Simulation summary

r²SCAN+rVV10 gives charge-compensated La/Ti co-doped polar orthorhombic ZrO<sub>2</sub> (Pca2_1) with La on 6.25% and Ti on 3.12% of cation sites and vacancies on 1.56% of O sites (unstressed, disorder represented by a single Zr<sub>29</sub>La<sub>2</sub>TiO<sub>63</sub> quasirandom cell) (remark: not checked against measurements) an a-axis length of 5.291 Å, a b of 5.082 Å and a lattice constant c of 5.119 Å.
HSE06 on r²SCAN+rVV10 geometries predicts that Co-doped polar orthorhombic ZrO<sub>2</sub> (Pca2₁) with Co on 6.25% of cation sites and charge-compensating vacancies on 3.12% of O sites (unstressed, disorder represented by a single Zr<sub>30</sub>Co<sub>2</sub>O<sub>62</sub> quasirandom cell) (remark: not checked against measurements) has a computed bandgap energy (counting any defect levels) of 4.20 eV.